DFT results

BEEF-vdW predicts that barytocalcite BaCaC2O6(010) (slab thickness = 5.2 Å) (remark: doubtful: it includes the strain energy of another functional's geometry) has a surface formation energy of 0.8 J/m^2.
DFT-r2SCAN predicts that Rb2LaOsO6(110) in Fm-3m (slab thickness = 12.1 Å) has a surface formation energy of 0.8 J/m^2.
DFT-HSE06 gives FeNb2O6(010) in C2/m (slab thickness = 7.5 Å) a surface formation energy of 0.8 J/m^2.
r²SCAN+SOC predicts that the (10-10) surface of HfCuZn in P-62m (11.7 Å film) (remark: doubtful: it includes the strain energy of another functional's geometry) has a surface formation energy of 2.4 J/m^2.
PET-OMAD-S (machine-learned potential) predicts that HfIrGe(100) in Pnma (slab thickness = 9.7 Å) has a surface formation energy of 2.0 J/m^2.
PET-OMAD-S (machine-learned potential) gives the (001) surface of Hf5CN4 in I4/mmm (11.3 Å film) a surface formation energy of 1.4 J/m^2.
DFT-PBEsol predicts that the (010) surface of YScFe2CGe2 in Cm (7.7 Å film) has a surface formation energy of 2.3 J/m^2.
PET-MAD-S 1.6 (machine-learned potential) predicts that RhAu3Cu4(100) in C2/m (slab thickness = 10.0 Å) has a surface formation energy of 1.6 J/m^2.